{"formula": "amorphous Al2O3 with 7.2 F atoms/nm²", "case": "C atom (bonded to 2 C and N) of intact adsorbed aniline, areal coverage of 0.90 per square nanometer", "xc": "PBEsol ΔSCF on r2SCAN+rVV10 geometries", "remark": "not checked against measurements; one small patch, and a learned potential made the glass; the surface is metastable, as it has a lower form; a bond of the surface opens", "C 1s XPS chemical shift with respect to aniline in the gas phase (C bonded to N and 2 C) [eV]": 0.86}
{"formula": "gaseous Ga(SiMe3)Cl2⁻", "case": "doublet, anion of: dichloro(trimethylsilyl)gallium", "xc": "ωB97X-D3(BJ)", "charge on the Ga atom from Hirshfeld population analysis (HPA) [e]": 0.02, "Hirshfeld charge on the trimethylsilyl ligand [e]": -0.23, "Hirshfeld net atomic charge on each chlorine [e]": -0.40, "Hirshfeld spin population on the Ga atom": 0.67, "Hirshfeld spin population on the trimethylsilyl ligand": 0.19, "per-atom Cl Hirshfeld spin population": 0.07}
{"formula": "bare hexagonal La2O3(0001)", "case": "reaction Hf(NMe2)4 → Hf(NMe2)3* + NMe2* (dissociative adsorption), 1.20 nm² surface cell", "xc": "rev-vdW-DF2//r2SCAN+rVV10", "remark": "r2SCAN+rVV10 missed its lab check on barriers; the saddle may be that of another motion", "surface reaction barrier from the adsorbed reactant, E_act [eV]": 0.92, "transition state energy with respect to the isolated reactants [eV]": -1.22, "ΔE‡_rev [eV]": 0.04, "overall barrier height, largest energy difference between any state and a later, higher one [eV]": 0.92}
{"formula": "C", "sg": "Fd-3m", "case": "Ga on C's site", "xc": "HSE06", "remark": "the host's gap may be too narrow; not checked against measurements", "(0/−1) charge transition level above the VBM [eV]": 1.02, "(0/−1) charge transition level below the CBM [eV]": 4.28}
{"formula": "substrate-free film comprising 8 (111) cation planes of the cubic ZrO2 crystal (P-43m)", "case": "symmetry-restricted, without adsorbates", "xc": "r2SCAN+rVV10", "remark": "not checked against measurements; keeps its phase only while its symmetry is held; the k-mesh can miss a band edge", "electron affinity (EA) from the bulk conduction band minimum, higher-vacuum-level face [eV]": 3.03, "E_ea relative to the bulk conduction-band edge (face with the lower vacuum energy) [eV]": 2.94}
{"formula": "perovskite SrTiO3/SrHfO3 (111) superlattice", "case": "alternating 1 and 1 cation layers, stress-free, space group P21/c", "xc": "r2SCAN+rVV10", "remark": "not checked against measurements", "VBM O fraction": 0.96, "Ti weight at the conduction band minimum (CBM)": 0.75, "Hf weight at the conduction band minimum (CBM)": 0.16, "O weight at the conduction band minimum (CBM)": 0.05}
{"formula": "interstitial O in amorphous Ga-Zn-O with an Ga/Zn atomic ratio of 2/1", "case": "site that forms a peroxide in charge state 0, with one O bonded to Ga at 1.94 and 1.96 Å and the other to Ga at 1.89 Å and Zn at 2.33 Å", "xc": "HSE06", "remark": "a learned potential made the glass; not checked against measurements, and a related check on crystals missed; the RPA puts such levels lower in energy; one site in one model", "(0/−2) charge transition level below the CBM [eV]": 1.70}
{"formula": "the aqueous equilibrium [WO3(OH)]⁻ ⇌ [WO4]²⁻ + H⁺", "xc": "PBE0-D3(BJ)/SMD//B3LYP-D4 with 12 explicit outer waters", "remark": "the same calculation in ωB97M-V/SMD missed its lab check; the method's mean absolute error on like measurements is 2.2 log units", "pKa value at 25 °C": 3.4}
{"formula": "gas-phase Br-loss channel [RhBr4]⁺ → [RhBr3]⁺ + Br", "xc": "ωB97M-V//ωB97X-D3(BJ)", "remark": "not checked against measurements; a ground state's spin is unsure", "ΔE of dissociation at 0 K [eV]": 1.74}
{"formula": "F-covered Re(0001) (1.0 F atoms per nm² on the terrace)", "case": "etch step *ReF2 + *F → ReF3(g) (the Re is an adatom, and takes F from the terrace), 1.05 nm² surface cell", "xc": "r2SCAN+rVV10", "q_TS(F) of the reacting atom (Bader) [e]": -0.67}
{"formula": "gaseous IrI3⁻", "case": "doublet, anion of: iridium triiodide", "xc": "ωB97X-D3(BJ)", "remark": "a ground state's spin is unsure", "ZPVE [eV]": 0.047}
{"formula": "gaseous GeOF", "case": "name: fluorooxogermanium", "xc": "ωB97X-D3(BJ)", "ZPVE [eV]": 0.099}
{"formula": "(31-40) 180° domain wall in wurtzite GaN", "case": "kinked IDB*, kink spacing 3½ cells, migrating by kink motion, -4% biaxial strain perpendicular to the polar axis", "xc": "r2SCAN", "remark": "not checked against measurements", "domain wall formation energy per unit area [mJ/m²]": 446.8, "Peierls energy barrier for one-step translation of the whole domain wall [mJ/m²]": 215.3, "change in polarization across the domain wall [μC cm⁻²]": 302.3}
{"formula": "amorphous InGaZnO4 of low density (4.75 g/cm³)", "case": "H atom (neighbours Zn at 1.57 Å (which has 3 O); nearest O at 2.65 and 2.70 Å) with the most spin in its sphere at interstitial H (charge 0; as H on metal; nearest metals Zn at 1.6 Å, Ga at 3.5 Å, Ga at 4.1 Å, Ga at 4.2 Å and In at 4.4 Å)", "xc": "HSE06 on r2SCAN geometries", "remark": "a learned potential made the glass; this form is never the stable one in HSE06", "¹H a_iso [MHz]": 794, "¹H A-tensor principal value (smallest by absolute value) [MHz]": 791, "A_mid(¹H) (hyperfine principal value of intermediate magnitude) [MHz]": 793, "largest-magnitude eigenvalue of the ¹H hyperfine matrix [MHz]": 797}
{"formula": "amorphous indium-zinc oxide (1:1 In:Zn)", "case": "O atom (bonded to 3 In and 1 Zn; 3.89 Å from the defect) at interstitial H (charge -1; as H on metal; nearest metals In at 1.8 Å, Zn at 1.9 Å, In at 2.5 Å, In at 2.8 Å and Zn at 2.8 Å)", "xc": "HSE06 on r2SCAN geometries", "remark": "such values missed their lab check; a learned potential made the glass; usually not the lowest form at this charge", "C_Q(¹⁷O) [MHz]": -1.76}
{"formula": "surface-bound AlH(hfacac) on Ir(111)", "case": "hfac: hexafluoroacetylacetonate", "xc": "r2SCAN+rVV10//rev-vdW-DF2", "remark": "the same calculation in rev-vdW-DF2 missed its lab check; a bond is so stretched that an adsorbate may be little more than its pieces; some starts fell apart, so it may be short-lived", "formation energy with Al(s), H2O(g), CH4(g), HF(g) and H2(g) as reference species [eV]": 5.47}